DFT results

AlMe3 adsorbed on bare wurtzite ZnO(10-10), non-dissociative adsorption, θ = 0.75 nm⁻²
functional: r2SCAN+rVV10
remark: at best metastable, as a reacted form is lower in r2SCAN+rVV10
shortest C(adsorbate)-Zn(surface) bond length: 2.07 Å
shortest Al(adsorbate)-O(surface) bond length: 1.81 Å
maximum change in Al–C bond length upon adsorption: 0.272 Å